Computed values

Calculations on an O atom (bonded to 1 In, 1 Ga and 2 Zn; 3.64 Å from the defect) at interstitial H (charge -1; as a hydroxyl; nearest metals Ga at 2.4 Å, In at 2.6 Å, In at 2.6 Å, Zn at 3.0 Å and Ga at 3.2 Å) in melt-quenched amorphous InGaZnO4 (quench rate 270 K/ps) with r²SCAN (remark: not checked against measurements; a learned potential made the glass; it may ionize in a larger cell; metals trap two of the electrons, and in HSE06 such forms are almost never as stable as charge +1; includes a lasting rearrangement of the glass; without the cell's charged background, about 0.2 eV higher per unit of positive charge; with the core hole its sign may differ) yield an initial-state O 1s core-level binding energy shift relative to the O average in the defect-free film of 0.12 eV and an initial-state chemical shift of the O 1s XPS binding energy from the same atom's defect-free value of 0.16 eV.